First-principles data

(100)-oriented Sc₅As₂Se surface in Pnma, no. 62, terminated by a half-occupied layer of Sc over Se, 2 Sc, 2 As, Sc, Sc, Sc, Sc, 2 As, 2 Sc, Se, 2 Sc and Se by r²SCAN => outward shift δz of outer Sc atoms with respect to mid-slab -0.18 Å
(201̄)-oriented Zr₅N₂ surface in C2/c, no. 15, terminated by a half-occupied layer of N over 2 Zr by r²SCAN => outward shift δz of outer N atoms with respect to mid-slab -0.38 Å
(101̄1)-oriented RbTbS₂ surface in R3̄m, no. 166, terminated by a half-occupied layer of Rb over S by r2SCAN+rVV10 => outward shift δz of outer Rb atoms with respect to mid-slab 0.23 Å
orthorhombic-I HfO2 in Pbca, (121) surface, ending in O over 4 O by r²SCAN => outward shift δz of outer O atoms with respect to mid-slab -0.08 Å
(210)-oriented NaCl-type CaTe surface, terminated by CaTe over CaTe by r2SCAN+rVV10 => outward shift δz of outer Ca atoms with respect to mid-slab -0.20 Å, outward shift δz of outer Te atoms with respect to mid-slab 0.10 Å
AgBiF4 in I41/amd, (101) surface, ending in half a plane of F over Ag by r²SCAN => outward shift δz of outer F atoms with respect to mid-slab -0.25 Å
(010)-oriented RbHgSbSe₃ surface in P2₁/c, no. 14, terminated by a half-occupied layer of Hg over RbSe by r2SCAN+rVV10 => outward shift δz of outer Hg atoms with respect to mid-slab -0.76 Å
BaRh2Ge2 in I4/mmm, (101) surface, ending in Ge over Rh by r²SCAN => outward shift δz of outer Ge atoms with respect to mid-slab -0.03 Å
La2Al3Ge4 in Cmce, (001) surface, ending in half a plane of Al over Ge by r²SCAN => outward shift δz of outer Al atoms with respect to mid-slab -0.16 Å
(111)-oriented TlHgAsS₃ surface in Cmce, no. 64, terminated by S over TlS by r2SCAN+rVV10 => outward shift δz of outer S atoms with respect to mid-slab 0.03 Å
BaMn(CO3)2 in R-3, (10-14) surface, ending in O over O and O by r2SCAN+U => outward shift δz of outer O atoms with respect to mid-slab -0.16 Å
(110)-oriented pyrite-type RhSe₂ surface in Pa3̄, no. 205, terminated by a half-occupied layer of Se over RhSe and Se by r²SCAN => outward shift δz of outer Se atoms with respect to mid-slab -0.11 Å
(001)-oriented Cu₂InAlTe₄ surface in I4̄2m, no. 121, terminated by a half-occupied layer of Cu over 2 Te by r2SCAN+rVV10 => outward shift δz of outer Cu atoms with respect to mid-slab -1.34 Å
(011̄2)-oriented delafossite AgAlO₂ surface in R3̄m, no. 166, terminated by O over AgAl by r²SCAN => outward shift δz of outer O atoms with respect to mid-slab -0.07 Å
(110)-oriented Ca₃SiO surface in Imma, no. 74, terminated by a half-occupied layer of CaSi over Ca by r²SCAN => outward shift δz of outer Ca atoms with respect to mid-slab -0.16 Å, outward shift δz of outer Si atoms with respect to mid-slab -0.11 Å
(101̄1)-oriented Y₂CS surface in R3̄m, no. 166, terminated by a half-occupied layer of S over Y by r²SCAN => outward shift δz of outer S atoms with respect to mid-slab 0.10 Å